Computed values

Sb6Se4Te5 (space group C2/m), Cl_Se defect (3-fold site), 1 of 12 replaced by r2SCAN+D3(BJ) -> energy of substitution -0.30 eV
CaV2Ga4 (space group I4/mmm), (101) face, 4.0 Å thick by HISS -> DOS within ~0.2 eV of E_F 0.603 states/eV per atom